Calculated properties

trigonal WVS2Se2 in P3m1, no. 156 by HSE06+D3(BJ) => formation energy from the elements -0.91 eV atom⁻¹
CuIn4AlTe8 in P-42m by DFT (r2SCAN) => V/N 34.4 Å3/atom